DFT results

crystal	space group	functional	remark	formation energy referenced to the Fm-3m phases of CdTe and HgTe [meV atom⁻¹]
cubic ordered Cd$_{0.75}$Hg$_{0.25}$Te	Pm-3m	DFT-PBE	doubtful: it includes the strain energy of another functional's geometry	-0.362